## pristine Au(111) surface, etch step Cl2(g) → Cl (on 2 Au) + Cl (on 3 Au) (Cl2 breaking its Cl-Cl bond), surface area of 1.16 nm² per cell
r²SCAN+rVV10 results
remark: a structure isn't fully relaxed
Cl···Cl separation in the transition state, a bond that is broken: 2.40 angstrom
lower bound on the imaginary frequency of the first-order saddle point: 20 cm^-1

## amorphous indium gallium zinc oxide with an atomic ratio of In:Ga:Zn = 10:1:1, In atom (bonded to 6 O; 3.64 Å from the defect) at interstitial H (charge +1; as a hydroxyl; nearest metals Ga at 2.4 Å, In at 2.6 Å, In at 2.8 Å, In at 2.9 Å and Zn at 3.2 Å)
r2SCAN results
remark: not checked against measurements; a learned potential made the glass; includes a lasting rearrangement of the glass; without the cell's charged background, about 0.2 eV higher per unit of positive charge; with the core hole its sign may differ
In 1s binding energy shift in the initial-state approximation, relative to the In mean in the pristine film: -0.13 eV
initial-state In 1s core-level binding energy shift relative to the same atom in the defect-free structure: 0.18 eV

## aqueous cleavage of the B-O bond of B(OH)F-OSi(OH)₃ (a cluster model of borosilicate glass) by two HF, extra explicit H2O: 3, etchant: 1 mol/L, preassociated, mechanism: associative
ωB97M-V/C-PCM//B3LYP-D4 results
remark: this method missed its lab check; rough, as its top isn't a saddle; a lower path may exist
Gibbs energy of activation at 25 °C taken as the largest increase from the reactants or any preceding minimum: 49.2 kJ mol⁻¹
log₁₀(k_TST/s⁻¹) per bond (25 °C, [preassociated etchant] = 1 M): 4.2

## wurtzite AlN [P6₃mc], complex formed by Be replacing Al and Ge replacing Al, charge -1, spin 1/2, about Cs symmetry, nucleus: Be with 4 N at 1.79 to 1.84 Å, part of the defect, 3.15 Å from the atom with the most spin
PBEsol on HSE06 geometries results
remark: this charge is never the stable one
isotropic hyperfine coupling constant for ⁹Be: -2.60 MHz
axial component b of the beryllium-9 hyperfine tensor (A∥ = A_iso + 2b): -0.39 MHz
CQ(⁹Be): 0.03 MHz
net unpaired spin inside the atomic Voronoi polyhedron: 0.012 electrons

## additional Br atom in a-WSi₂, in one cell, at the most stable site, with nearby atoms W 2.55, W 2.59, Si 2.86, W 2.96 Å away, without zero-point energy
r2SCAN results
remark: not checked against measurements; a site's energy may be too low, if the glass itself settled; a most stable site has a host atom moved to another place, and a lower one may have been missed; a learned potential made the glass
E_sol (most stable site, per atom, vs. Br₂ gas): 1.50 eV

## β-Si₃N₄(0001) surface terminated with 6.0 OH and 6.0 NH per nm², band of the N-H stretch of weakly hydrogen-bonded NH bonded to two Si (one mode per cell) at the reacting site after the step O-H* + HfCl4 → O-HfCl3* + HCl, in-plane cell area of 1.5 nm²
HSE06-D3(BJ) results
remark: not checked against measurements; the product may have lower forms
absolute IR intensity A per cell (E-field perpendicular to the surface): 10 km/mol

## hydroxylated hexagonal La₂O₃(0001) with a surface OH concentration of 10.0 × 10¹⁴ cm⁻², N atom (in C4H13N2OTi; bonded to 2 C and Ti; one of 2 alike) of the adsorbed product of the step O-Ti(NMe2)3* + H2O → O-Ti(NMe2)2(OH)* + HNMe2 (earlier: Ti(NMe2)4 binds at O-H and loses NMe2 as HNMe2), 0.83 nm⁻² coverage
r²SCAN on r²SCAN+rVV10 geometries results
remark: one of several forms of this termination; the surface is metastable, as it has a lower form; the product may have lower forms
initial-state Bader charge of N (no core hole): -1.23 e

## Ta [Im-3m], B at a vacancy trap site, exposed to B₂H₆ and H₂ at 1 bar each, equilibrium vacancy population, compound formation suppressed
PBEsol on rescaled r²SCAN geometries results
remark: not checked against measurements
log10 of the equilibrium concentration of dissolved B in atoms per host atom at 100 °C: -16.7
log10 of the equilibrium concentration of dissolved B in atoms per host atom at 400 °C: -6.1

## free-standing (011) slab of antipolar orthorhombic (Pbca) HfO₂ with 8 cation layers, indexed in a 10.0 × 5.2 × 5.0 Å basis, double-sided H₂O adsorption, 6 per side per 72 Å² cell
r²SCAN on r²SCAN+rVV10 geometries results
remark: the same calculation in r2SCAN+rVV10 missed its lab check
surface energy σ (mean of both faces, relative to the crystal and free H2O at 0 K): -0.16 J/m2
adsorption energy per H₂O relative to the bare film (negative if favorable): -1.568 eV

## Ir [Fm-3m], Ir-site Au impurity at the 60° dislocation (b = 1/2⟨110⟩), dislocation with b = 1/2⟨110⟩ lying along ⟨110⟩ in the (111) slip plane, defect–image distance 8.1 Å along the line
PBEsol results
distance of the lowest-energy site from the dislocation core centre: 3.7 angstrom

## aluminum-doped Hf₀.₂₅Zr₀.₇₅O₂, antipolar orthorhombic phase (Pbca), 12.5% of cation sites doped, 3.12% of oxygen sites vacant as compensation, relaxed lattice parameters and positions (zero stress), one Zr₂₁Hf₇Al₄O₆₂ SQS, no configurational averaging
r2SCAN results
remark: not checked against measurements
pseudocubic short-axis length: 5.018 angstrom
intermediate edge length of the pseudocubic cell: 5.060 angstrom
max(apc, bpc, cpc): 5.182 angstrom

## SiH2I adsorbed on Co/Si-terminated CoSi(100) precovered with 1.3 iPr-amd per nm², 1.56 nm² cell, iPr-amd: N,N'-diisopropylacetamidinate
rev-vdW-DF2 results
shortest Si–Co bond length between adsorbate and surface: 2.23 angstrom
d_min(Si_ads-Si_surf): 2.59 angstrom
shortest H–Co bond length between adsorbate and surface: 1.58 angstrom
shortest I–Co bond length between adsorbate and surface: 2.65 angstrom
largest Si-H bond length inside the adsorbate: 1.75 angstrom
r(Si–I) within the adsorbate: 2.79 angstrom

## WC [P-6m2], P bound to the W vacancy, P with 3 C and 1 W neighbors, incl. vacancy formation, μ_P from PH₃ with H₂ released, μ_W from pure W
r2SCAN results
remark: not checked against measurements
heat of solution without zero-point correction: 5.71 eV
ZPE-corrected solution energy: 5.52 eV

## substitutional Sb on the Ti site 4.5 Å below the Si-terminated C49-TiSi₂(021) surface, lattice constants in the order a < c < b
RPBE on rescaled rev-vdW-DF2 geometries results
remark: the same calculation in rev-vdW-DF2 missed its lab check on pure metals; the real surface would probably be partly covered by its own adatoms; metastable, as a structure with a displaced host atom lies over 1 eV lower
formation energy of substitutional Sb at the Ti site relative to SbH₃(g) − 3/2 H₂(g) and Ti(s): 4.43 eV

## dissociation SiH₂I₂* → SiHI₂* + H* on the mixed Ni/Si-terminated NiSi(111) surface precovered with 1.9 dmap per nm², 1.54 nm² cell, dmap: 1-dimethylamino-2-propoxide
r²SCAN+rVV10//rev-vdW-DF2 results
remark: not checked against measurements; the layer rearranges into a lower form than its reference; the layer has a lower arrangement that the search missed
ΔE_rxn (species adsorbed separately): -1.37 eV

## bare α-Al2O3(1-102), ordered monolayer of the amine C10H6F17N (R-NH2 → RNH2*, R = 1H,1H,2H,2H-perfluorodecyl)
r²SCAN+rVV10 on rev-vdW-DF2 geometries results
remark: this kind of calculation missed its lab check
surface density that minimises the energy per adsorbed molecule (2.05, 2.74 and 3.08 compared): 2.05 molecules/nm²

## shorted metal-ferroelectric-metal structure of Pca2_1 Hf₀.₅Zr₀.₅O₂(001) with Mo(110) as top and bottom electrodes, 8 cation planes thick, ordered alloy, bcc Mo strained to fit the film, abrupt single-domain model, polarization counted from cubic fluorite, with 1 O added for each outermost cation at its top interface, polarized toward the top interface
r²SCAN+rVV10 results
remark: not checked against measurements
top-interface n-type SBH change from its stoichiometric value: 0.06 eV

## an O vacancy near the interface of orthorhombic HfO2(100) on amorphous SiO2, 1.9 Å into the amorphous SiO2 from interface 1, at a site bonded to 2 Si
HSE06 results
remark: one site in one model; a metastable level; this method missed its lab check; includes rebonding
optical charge transition level from +1 to 0 with respect to the VBM of orthorhombic-phase HfO₂, positive upward: 2.40 eV
lattice relaxation energy following the vertical +1 → 0 transition: 1.95 eV
1D configuration coordinate offset ΔQ, charge states +1/0: 3.1 amu^½ Å

## clean GaAs(001)-c(4×4)α surface, reaction Sb(CH3)3(g) → Sb(CH3)2* + CH3* (dissociative adsorption; Sb(CH3)2 goes to the Ga atom and CH3 to the As atom) at the two atoms of one dimer (bare Ga and bare As), for the centre dimer of a block in a cell of 1.28 nm²
HSE06-D3(BJ)//r²SCAN+rVV10 results
remark: not checked against measurements
adsorption energy before reaction, E(adsorbed) − E(separated): -1.47 eV
overall reaction energy, from the separated reactants to the product: -1.43 eV

## gas-phase conversion of Sc(N(CH₃)₂)3 to Sc(N(CH₃)₂)2(SiH₃) by Si₂H₆ with elimination of SiH₃N(CH₃)₂
ωB97M-V//ωB97X-D3(BJ) results
remark: not checked against measurements
relative enthalpy ΔH of the singlet TS in step 2 of 2 at 298 K (separated reactants as zero): -13.1 kJ mol⁻¹

## the gas-phase ligand exchange Nb((CH3)3CN)(N(CH3)2)3 + Si2H6 → NbH((CH3)3CN)(N(CH3)2)2 + CH3N(CH3)SiH2SiH3
r²SCAN-D4//ωB97X-D3(BJ) results
remark: not checked against measurements
reaction enthalpy ΔHr (298 K): 53.3 kJ mol⁻¹

## β-Ga2O3 [C2/m], C on O's site next to a vacancy of O, charge -1, spin 1/2, on the O site with 3 Ga at a mean 1.91 Å and the O site with 4 Ga at a mean 2.01 Å, about Cs symmetry, nucleus: O with 3 Ga at 1.83 to 1.95 Å, 4.31 Å from the atom with the most spin
DD-PBE0 on HSE06 geometries results
remark: this charge is never the stable one
Fermi contact hyperfine coupling a_iso of ¹⁷O: -6.30 MHz
¹⁷O dipolar hyperfine coupling T (A∥ = a_iso + 2T): -0.72 MHz
quadrupolar coupling constant χ of oxygen-17: 5.19 MHz
net unpaired spin inside the atomic Voronoi polyhedron: 0.004 electrons

## Pca2₁ HfO₂ with Sr on 6.25% and W on 6.25% of the cation sites, no applied stress, Hf₂₈Sr₂W₂O₆₄ quasirandom supercell (one configuration), homogeneous reversal via polar-spacer layer interchange
r²SCAN+rVV10 results
remark: this method missed its lab check; another path to the same state is lower; real films switch at far lower fields
intrinsic coercive field from the maximum slope of the switching path, forward: 8.3 MV/cm
intrinsic Ec from the steepest slope of the path (backward): 11.4 MV/cm

## Al₃Sc [Pm-3m], L12 structure, hydrostatic tension of 2 GPa held constant, [111] uniaxial tension, other stresses relaxed, stress and strain zeroed at the hydrostatic state
r2SCAN results
σ_true at 1% tensile strain: 1.77 GPa
σ_true at 2.5% tensile strain: 4.14 GPa
σ_true at 5% tensile strain: 7.38 GPa
σ_true at 7.5% tensile strain: 9.87 GPa
σ_true at 10% tensile strain: 11.9 GPa
σ_true at 12.5% tensile strain: 13.3 GPa

## gaseous P(NMe2)3, name: tris(dimethylamino)phosphine
binary-encounter-Bethe (BEB) theory on Hartree-Fock orbitals with an ωB97M-V threshold results
remark: this method missed its lab check
peak total electron-impact ionisation cross-section: 26.4 Å²

## monoclinic ZrO2 [P21/c], C on O's site, on the O site with 3 Zr neighbours at a mean 2.09 Å, net spin 2 μB at charge +2 and 1 μB at charge +1, in a metastable form at charge +2
DD-r²SCAN results
remark: one charge is never the lowest (negative U); the host also self-traps holes; such barriers missed their lab check, and real ones can be far lower
classical activation energy for hole capture at charge +1, from the CC diagram: 1.14 eV
Marcus barrier for hole capture in charge state +1: 1.17 eV

## m-ZrO₂ (001) slab in vacuum (P21/c, 6 cation layers), (2×1) slab cell, clean, 2 Ga-for-Zr substitution and 1 V_O per 54 Å² surface unit cell, dopants in the surface cation plane
one-shot HSE06 on r²SCAN+rVV10 orbitals and geometries results
remark: not checked against measurements
solution energy per Ga, taking up β-Ga₂O₃ and giving off monoclinic ZrO₂: 0.013 eV per Ga

## rutile (TiO₂), Au replacing Ti, M_tot = 0 μ_B at q = +1, M_tot = 1 μ_B at q = 0
DD-r²SCAN + one-dimensional multiphonon theory with HSE06 coupling results
remark: one charge is never the lowest (negative U); depends on the cell's size; a lower state was found; from an extrapolated curve; other routes probably dominate; such values missed their lab check badly, and real capture can be far faster
direct multiphonon electron capture cross-section at 300 K, charge state +1: 6.3e-16 cm²

## bare w-ZnO(10-10), C atom (in C9H21O3Ti; bonded to 3 H and C; C-C 1.51 Å; one of 4 alike) of the adsorbed product of the step Ti(OiPr)4 → Ti(OiPr)3* + OiPr*, 0.75 nm⁻² coverage
r²SCAN ΔSCF on r²SCAN+rVV10 geometries results
remark: not checked against measurements; the product may have lower forms
core-level C 1s binding-energy shift (relative to C bonded to 3 H and C in gaseous Ti(OiPr)4): -0.18 eV
initial-state part of the C 1s shift (relative to C bonded to 3 H and C in gaseous Ti(OiPr)4): 0.78 eV
final-state (screening) part of the C 1s shift (relative to C bonded to 3 H and C in gaseous Ti(OiPr)4): -0.96 eV

## XeF2 adsorbed on hydroxylated bixbyite In2O3(111), with 3.4 bridging OH per nm², coverage 0.56 per nm², reacted: split into Xe (unbound) and 2 × F (on In), 2 Xe-F bonds opened
r²SCAN+rVV10 results
remark: not checked against measurements; other products may be lower
reactive adsorption energy from the gas (negative if exothermic): -1.95 eV

## vacant O site with H introduced at the defect near the boundary between HfO₂ and (001)-oriented Si, 1.1 Å into amorphous HfO₂ from interface 1, the upper Si(001) face against HfO₂
HISS results
remark: one site in one model; one charge is only metastable; the same calculation in HSE06 missed its lab check
+1/0 CTL with respect to the VBM of Si: 1.81 eV

## Ge₄SeS₃ [P-1], interstitial Si atom, ordered phase of the alloy
HSE06 results
remark: a lower state may be missing; this method missed its lab check
charge-state transition level (-2/+2) referenced to the VBM: 0.84 eV
charge-state transition level (-2/+2) under the CBM: 0.80 eV